{"formula": "clean α-Al2O3(0001) slab", "case": "surface Al atom (bonded to 3 O, and to N of the adsorbate; 0.4 Å above the adsorbate-free surface's top heavy atom) beside reacted SiH3(NiPr2) (split into C6H16NSi (on Al and O) and H (on Al)), adsorbed at a surface density of 0.73 × 10¹⁴ per cm²", "xc": "r2SCAN on r2SCAN+rVV10 geometries", "remark": "other products may be lower", "Bader effective charge of aluminum in the ground state [e]": 2.46, "final-state Bader charge of Al, including the core-hole charge [e]": 2.89}
{"formula": "hexagonal InN", "sg": "P6_3mc", "case": "Al solute atom at an In lattice site near the I1 SF on (0001), net charge 0 e", "xc": "DFT-r2SCAN", "QTAIM charge of Al in the site adjacent to the fault plane [e]": 2.48, "distance between aluminum and its closest atom, for Al on the site nearest the fault plane [Å]": 1.939, "Bader charge on Al in the bulk-like region far from the fault [e]": 2.48, "dNN(Al) far from the fault [Å]": 1.938, "relaxation volume far from the fault [Å³]": -12.3}
{"formula": "one aluminum atom on an unsupported 1H-WSe2 monolayer with a pair of selenium vacancies stacked directly above one another in the two faces", "case": "adatom at its binding site", "xc": "r2SCAN+rVV10", "Bader partial charge of aluminum [e]": 0.97, "m_Hirshfeld(Al) [Bohr magnetons]": 0.91, "total magnetization [Bohr magnetons]": 3, "r_min(Al–W) [Å]": 2.68}
{"formula": "gaseous dichloro(methyl)aluminium (AlMeCl2)", "case": "Al atom (bonded to C and 2 Cl), isolated molecular species", "xc": "r2SCAN on r2SCAN+rVV10 geometries", "Bader effective charge of aluminum in the ground state [e]": 2.29, "final-state Bader charge of Al, including the core-hole charge [e]": 2.37}
{"formula": "clean (110) surface of NiAl", "case": "surface Al atom (bonded to 6 Ni and 2 Al, and to N of the adsorbate; 0.4 Å above the adsorbate-free surface's top heavy atom) beside intact adsorbed Sn(NMe2)4, adsorbed at a surface density of 1.08 × 10¹⁴ per cm²", "xc": "r2SCAN on r2SCAN+rVV10 geometries", "remark": "partly dissociated, with a bond stretched by over 18%", "Bader effective charge of aluminum in the ground state [e]": 1.82, "final-state Bader charge of Al, including the core-hole charge [e]": 0.53}
{"formula": "NH2/H-terminated AlN(10-10) (one NH2 on each top-layer Al, one H on each top-layer N)", "case": "Al atom (in C4H10Al; bonded to 2 C, and to 2 N of the surface) of the adsorbed product of the step N-H* + AlEt3 → N-AlEt2* + C2H6, adsorbed at a surface density of 1.08 × 10¹⁴ per cm²", "xc": "r2SCAN on r2SCAN+rVV10 geometries", "remark": "the product may have lower forms", "Bader effective charge of aluminum in the ground state [e]": 2.33, "final-state Bader charge of Al, including the core-hole charge [e]": 2.39, "Bader electrons gained by the adsorbate upon core-hole creation (overestimates the charge transfer)": 0.37}
{"formula": "adsorbate-free Al(111)", "case": "surface Al atom (bonded to 9 Al, and to O of the adsorbate; 0.1 Å above the adsorbate-free surface's top heavy atom; one of 3 alike) beside reacted O3 (split into 3 × O (on Al)), adsorbed at a surface density of 0.91 × 10¹⁴ per cm²", "xc": "r2SCAN on r2SCAN+rVV10 geometries", "remark": "other products may be lower", "Bader effective charge of aluminum in the ground state [e]": 0.69, "final-state Bader charge of Al, including the core-hole charge [e]": -0.51}
{"formula": "Al interstitial in a-Ta50N32O18", "case": "relaxed from the largest voids, site-averaged", "xc": "DFT-r2SCAN", "remark": "a learned potential made the glass", "Bader effective charge of Al at its stable site, positive for electron loss [e]": 2.37, "volume of the Bader basin of Al at its resting site [Å³]": 4.4, "on-site magnetic moment of aluminum in its relaxed configuration [Bohr magnetons]": 0.0, "shortest Al–X distance (X = any atom), relaxed geometry [Å]": 1.80}